r²SCAN run on crystalline WZrN2/ZrO2 interface (remark: a learned potential made the glass) finished: vacuum work function of the electrode cleaved from the insulator = 3.784 eV, unrelaxed W_sep = 1.775 J m⁻²
r²SCAN run on crystalline AgPt/Al2O3 interface, with 7 O/nm² at the interface (remark: a learned potential made the glass) finished: vacuum work function of the electrode cleaved from the insulator = 5.591 eV, unrelaxed W_sep = 1.945 J m⁻²
r²SCAN run on largely disordered TiZr/HfO2 interface, with 7 O/nm² at the interface (remark: a learned potential made the glass) finished: vacuum work function of the electrode cleaved from the insulator = 3.704 eV
r²SCAN run on Re3Ga/HfO2 interface (remark: a learned potential made the glass) finished: vacuum work function of the electrode cleaved from the insulator = 4.461 eV, unrelaxed W_sep = 1.482 J m⁻²
r²SCAN run on Hf3Fe on amorphous Al2O3 (remark: a learned potential made the glass) finished: vacuum work function of the electrode cleaved from the insulator = 3.476 eV, unrelaxed W_sep = 3.398 J m⁻²
r²SCAN run on crystalline Ti3ZrC4/ZrO2 interface (remark: a learned potential made the glass) finished: vacuum work function of the electrode cleaved from the insulator = 4.133 eV, unrelaxed W_sep = 1.701 J m⁻²
r²SCAN run on crystalline Hf3W/HfSiO4 interface, with 7 O/nm² at the interface (remark: a learned potential made the glass) finished: vacuum work function of the electrode cleaved from the insulator = 3.601 eV, unrelaxed W_sep = 2.405 J m⁻²
r²SCAN run on crystalline TiC/HfO2 interface (remark: a learned potential made the glass) finished: vacuum work function of the electrode cleaved from the insulator = 4.411 eV, unrelaxed W_sep = 1.557 J m⁻²
r²SCAN run on largely disordered Cu3Sc/Al2O3 interface (remark: a learned potential made the glass) finished: vacuum work function of the electrode cleaved from the insulator = 3.171 eV, unrelaxed W_sep = 2.922 J m⁻²
r²SCAN run on crystalline MoAlC2 on amorphous Al2O3 with 7 O/nm² between them (remark: a learned potential made the glass) finished: vacuum work function of the electrode cleaved from the insulator = 5.120 eV
r²SCAN run on crystalline Nb3TaC4 on amorphous ZrO2 with 2 O/nm² between them (remark: a learned potential made the glass) finished: vacuum work function of the electrode cleaved from the insulator = 5.517 eV, unrelaxed W_sep = 3.714 J m⁻²
r²SCAN run on crystalline NbTi/Al2O3 interface, with 2 O/nm² at the interface (remark: a learned potential made the glass) finished: vacuum work function of the electrode cleaved from the insulator = 4.299 eV, unrelaxed W_sep = 3.028 J m⁻²
r²SCAN run on Pb3Zr/HfO2 interface (remark: a learned potential made the glass) finished: vacuum work function of the electrode cleaved from the insulator = 3.688 eV, unrelaxed W_sep = 0.892 J m⁻²
r²SCAN run on crystalline Mo3HfN4/HfO2 interface, with 4.5 O/nm² at the interface (remark: a learned potential made the glass) finished: vacuum work function of the electrode cleaved from the insulator = 5.796 eV
r²SCAN run on largely disordered Zn on amorphous ZrO2 with 4.5 O/nm² between them (remark: a learned potential made the glass) finished: vacuum work function of the electrode cleaved from the insulator = 5.235 eV
r²SCAN run on largely disordered Zn/HfSiO4 interface, with 7 O/nm² at the interface (remark: a learned potential made the glass) finished: vacuum work function of the electrode cleaved from the insulator = 4.573 eV
r²SCAN run on crystalline TiWN2/HfO2 interface (remark: a learned potential made the glass) finished: vacuum work function of the electrode cleaved from the insulator = 3.157 eV, unrelaxed W_sep = 2.355 J m⁻²
r²SCAN run on crystalline Zr3MoC4/ZrO2 interface, with 7 O/nm² at the interface (remark: a learned potential made the glass) finished: vacuum work function of the electrode cleaved from the insulator = 5.091 eV
r²SCAN run on crystalline W on amorphous HfO2 with 4.5 O/nm² between them (remark: a learned potential made the glass) finished: vacuum work function of the electrode cleaved from the insulator = 5.403 eV, unrelaxed W_sep = 3.251 J m⁻²
r²SCAN run on crystalline Zr3HfC4/ZrO2 interface, with 2 O/nm² at the interface (remark: a learned potential made the glass) finished: vacuum work function of the electrode cleaved from the insulator = 4.539 eV, unrelaxed W_sep = 4.051 J m⁻²
r²SCAN run on Hf3V/ZrO2 interface (remark: a learned potential made the glass) finished: vacuum work function of the electrode cleaved from the insulator = 3.591 eV, unrelaxed W_sep = 4.675 J m⁻²
r²SCAN run on Pb3Ru/Al2O3 interface (remark: a learned potential made the glass) finished: vacuum work function of the electrode cleaved from the insulator = 3.907 eV, unrelaxed W_sep = 0.225 J m⁻²
r²SCAN run on largely disordered Ir3La on amorphous HfO2 with 4.5 O/nm² between them (remark: a learned potential made the glass) finished: vacuum work function of the electrode cleaved from the insulator = 3.076 eV
r²SCAN run on largely disordered LuOs/HfO2 interface, with 4.5 O/nm² at the interface (remark: a learned potential made the glass) finished: vacuum work function of the electrode cleaved from the insulator = 3.659 eV